Computed values

Calculations on TiPdGe (#62) with MS2 (remark: doubtful: it includes the strain energy of another functional's geometry) yield a heat of formation of -0.8 eV per atom.
With DFT-PBEsol, we obtain for SrPd2In (#166) a bulk resistivity × MFP, directional mean of 11.73 10⁻¹⁶ Ω m², a ρ_0λ within the basal plane of 9.320 10⁻¹⁶ Ω m², a ρλ along the c-axis of 24.31 10⁻¹⁶ Ω m², a ν (Hill average) of 0.291, a longitudinal sound velocity v_l (polycrystalline) of 3.473 km/s and a transverse acoustic velocity v_T in polycrystalline form of 1.886 km/s.